Simulation summary

formula  symmetry  case  functional  remark  highest zone-center phonon [cm-1]
InAlPAs  R3m  -1% biaxial strain in the (0001) plane  PET-OMAD-S+D3(BJ) (machine-learned potential)  without LO-TO splitting  406
Co₂Cu  I4/mmm  -  EAM (force field)  without LO-TO splitting  282